First-principles data

| crystal | system | functional | remark | result |
|---|---|---|---|---|
| Ir vacancy in the (331) surface of fcc Ir | ideal bulk termination | RPBE + transition-state theory with r²SCAN vibrations | the same calculation in r2SCAN missed its lab check on pure metals' adatoms | base-10 logarithm of the defect diffusion coefficient (cm²/s) parallel to [1̄10] at 300 °C -17.3; log10 of the surface diffusion coefficient for mass transport times layer thickness, δD_s in cm³/s, along [1̄10] at 100 °C -43.1; log10 of the surface diffusion coefficient for mass transport times layer thickness, δD_s in cm³/s, along [1̄10] at 300 °C -31.4; log10 of the surface diffusion coefficient for mass transport times layer thickness, δD_s in cm³/s, along [1̄10] at 400 °C -28.1 |
| the Rh adatom on fcc Rh(100) | ideal cut | r²SCAN + transition-state theory with r²SCAN vibrations | this method missed its lab check; may include the magnetism of the slab's underside; uses lower magnetic states in which it wasn't relaxed | log10[D_defect (cm²/s)] at T = 300 °C -10.8; log10[δs Ds (cm³/s)] at T = 100 °C -32.2; log10[δs Ds (cm³/s)] at T = 300 °C -24.4; log10[δs Ds (cm³/s)] at T = 400 °C -22.3 |